Calculated properties

Calculations on GeSiO4 on Si with dielectric-dependent PBE0 (remark: a learned potential made the glass; this method failed its lab check) yield a theoretical Eg of the dielectric of 8.215 eV.